First-principles data

WSSe (space group P-3m1) by PBE+D3(BJ) => Hill-averaged shear modulus G<sub>H</sub> 46.58 GPa, Hill-averaged Young's modulus 111.6 GPa, C<sub>11</sub> 226.2 GPa, C<sub>12</sub> 43.98 GPa, C<sub>13</sub> 11.96 GPa
B1 indium nitride by DFT-PBE => Hill-averaged shear modulus G<sub>H</sub> 95.93 GPa, Hill-averaged Young's modulus 240.3 GPa, C<sub>11</sub> 254.0 GPa, C<sub>12</sub> 115.5 GPa, C<sub>44</sub> 119.3 GPa